DFT results

We ran r²SCAN0 on Zr2TiSnS8 (space group C2/m) and found that its theoretical maximum bandgap in the neighbourhood of the Fermi energy is 1.020 eV and its theoretical energy gap between occupied and unoccupied states is 1.020 eV. When a F-on-O substitution (4-fold site) in monoclinic NbLaBa2O6 (space group C2/m, #12) (8.33% F) is calculated with PBE, the theoretical maximum bandgap in the neighbourhood of the Fermi energy is 3.349 eV and the theoretical energy gap between occupied and unoccupied states is 0.000 eV.